Simulation summary

Task: estimate the r2SCAN on r2SCAN+rVV10 geometries result for a C atom (in C2H6S; bonded to 3 H and C) of reacted EtSH (bonded to the surface, from which H2S came loose) on zinc-blende ZnS(110) with as many H$_{2}$S as top-layer Zn, one in three dissociated to SH and H (surface coverage 0.82 nm⁻²) (remark: the surface is metastable, as it has a lower form; other products may be lower).
Answer: net Bader charge of the carbon atom in the ground state 0.04 e, Q$_{Bader}$ of C (final state, incl. core-hole charge) -1.11 e and adsorbate's uptake of Bader electrons in response to core ionisation (overstates the charge transfer) 0.14

Q: What does r2SCAN on r2SCAN+rVV10 geometries give for a C atom (in a molecule with no bond to the surface; bonded to 3 H and C; one of 3 alike) of intact adsorbed GaEt3 on Ru(0001) with 1 ML of H in fcc sites (surface coverage 0.99 nm⁻²)?
A: The net Bader charge of the carbon atom in the ground state is 0.09 e, the Q$_{Bader}$ of C (final state, incl. core-hole charge) is -1.08 e and the adsorbate's uptake of Bader electrons in response to core ionisation (overstates the charge transfer) is 0.21.

Q: What does r2SCAN give for an extra C atom in amorphous Ta50Si20N30 (in one cell, at the highest saddle of the easiest endless path, with nearby atoms Si 1.89, Si 1.90, Ta 2.12, Ta 2.17, Ta 2.34 Å away) (remark: a learned potential made the glass)?
A: The AIM charge of C is -2.23 e, the approximate partial molar volume of carbon (per atom) is 8.9 Å3 and the maximum host-atom displacement d$_{max}$ (found for silicon) is 0.71 Å.

Q: What does r2SCAN on r2SCAN+rVV10 geometries give for a C atom (in C5H7O2; bonded to O and 2 C; one of 2 alike) of reacted acetylacetone (enol) (split into C5H7O2 (on Si) and H (on N)) on bare (10$\bar{1}$0) β-Si$_{3}$N$_{4}$ (surface coverage 0.76 nm⁻²) (remark: other products may be lower; less sure, as electrons probably drifted into a level that the hole pulls down)?
A: The Q$_{Bader}$ of C (final state, incl. core-hole charge) is -0.48 e and the adsorbate's uptake of Bader electrons in response to core ionisation (overstates the charge transfer) is 0.83.